First-principles data

## Li4UO5 [I4/m, tetragonal]
DFT (r2SCAN) results
remark: without LO-TO splitting
highest zone-center phonon: 717 cm⁻¹

## FeP3O7 [C222_1, orthorhombic]
DFT (PBEsol) results
remark: not the ground state; doubtful
density of states within about 0.4 eV of the Fermi level: 0.410 states/eV per atom